[r2SCAN meta-GGA] TiNi9Si2 (P4/mmm), neutral point defect V_Ti, 48-atom cell, from the pure elements: formation energy = 3.9 eV
[DFT (PBEsol)] ScHfGa6 (P4/mmm), neutral point defect V_Ga (next to 8 Ga and 4 Sc), 32-atom cell: density of states within about 0.4 eV of the Fermi level = 0.337 states/eV per atom
[HSEsol] WV2O5N (Pc), far pair: density of states within about 0.4 eV of the Fermi level = 0.022 states/eV per atom, spin polarisation near the Fermi level = 99.91 %, net spin moment of the cell = 6 μB, largest spin moment on one atom = 1.436 μB
[HSE06 hybrid DFT] A15 Mo3Al (Pm-3n), Pd substituting for Al, 1 in 8: density of states within about 0.4 eV of the Fermi level = 0.356 states/eV per atom
[vdW-DF-C09] WMo2Se3Te3, isolated sheet (remark: doubtful): ionization potential = 5.0 eV
[HISS] Pb2STe (R3m): calculated widest gap near the Fermi level = 1.536 eV, calculated gap between filled and empty levels = 1.536 eV
[r2SCAN meta-GGA] K3Mn2O8 (R-3m), neutral point defect V_O (5-fold site), 26-atom cell: mean outward shift of the defect site's first shell of neighbours = 1.079 Å, largest shift of a host atom = 1.080 Å
[r2SCAN meta-GGA] Fe3Co4Pt (I4/mmm), neutral Fe-on-Co antisite, 32-atom cell: density of states within about 0.4 eV of the Fermi level = 0.570 states/eV per atom, spin polarisation near the Fermi level = -57.43 %, net spin moment of the cell = 66.45 μB, largest spin moment on one atom = 3.167 μB
[HSE06 hybrid DFT] Ru2RhCoAl4 (R3m), (11-20) surface, 8.3 Å film: density of states within about 0.2 eV of the Fermi level = 0.294 states/eV per atom
[r2SCAN meta-GGA] Sr2Ni4GaGe (P21/m): formation energy = -0.4 eV per atom
[HSE06 hybrid DFT] Mg3Cd3S5Te (Cm), neutral Mg vacancy (next to 4 S), 36-atom cell (remark: doubtful: the moment doesn't fit the electron count, so bands are partly filled on this k-mesh): calculated widest gap near the Fermi level = 1.991 eV, calculated gap between filled and empty levels = 0.000 eV, net spin moment of the cell = 1 μB, largest spin moment on one atom = 0.373 μB
[HISS] AgSn2Sb (R-3m), point defect Bi_Sn, 1 in 14: density of states within about 0.4 eV of the Fermi level = 0.356 states/eV per atom
[r²SCAN+SOC] TaNiSi (R-3m), point defect Al_Si, 1 in 8: substitution energy = 0.1 eV
[OFR2] Ti2GaN MAX phase: density of states within about 0.4 eV of the Fermi level = 0.429 states/eV per atom
[MS-PBEl] MgNi2Cu3 (P6/mmm), Zn substituting for Mg, 1 in 6: density of states within about 0.4 eV of the Fermi level = 0.686 states/eV per atom
[HSE06 hybrid DFT] Au4ZnGe (Fddd), (100) surface, 9.4 Å film: calculated band gap = 0.0 eV
[HSE06 hybrid DFT] Cd6S5Se (C222), neutral Cd vacancy (next to 4 S), 24-atom cell (remark: doubtful: the moment doesn't fit the electron count, so bands are partly filled on this k-mesh): calculated widest gap near the Fermi level = 1.567 eV, calculated gap between filled and empty levels = 0.000 eV, net spin moment of the cell = 1.751 μB, largest spin moment on one atom = 0.261 μB
[PET-MAD-S 1.6 (machine-learned potential)] Li2AcBS4 (I-42m), (100) surface, 9.5 Å film: surface energy = 0.7 J/m²
[r2SCAN meta-GGA] In2GaAl3As6 (P1), point defect Zn_Al (site 2 of 3), 1 in 12: lattice constant a = 4.094 Å, lattice constant b = 8.218 Å, lattice constant c = 9.213 Å, mean distance from the doped site to its 4 nearest neighbours = 2.457 Å, change in volume per atom = -0.143 %
[AM05] Fe6PtPdNi2 (P4mm), (110) surface, 5.6 Å film: net magnetic moment = 2.0 μB per atom
[HSE06 hybrid DFT] BaBi2O6 (P-31m), (10-11) surface, 7.4 Å film: electron affinity = 4.7 eV
[HSE06 hybrid DFT] Nb2Mn3Pd (P63/mmc), Ag substituting for Pd, 1 in 6 (remark: doubtful: the average over energy may be far from the value at the Fermi level itself, and can even change the other way): density of states within about 0.4 eV of the Fermi level = 0.645 states/eV per atom
[DFT (PBEsol)] RuAl2 (I4/mmm): volume = 14 Å³ per atom
[HSE06 hybrid DFT] Sr2AcYO4I2 (Amm2): formation energy = -2.9 eV per atom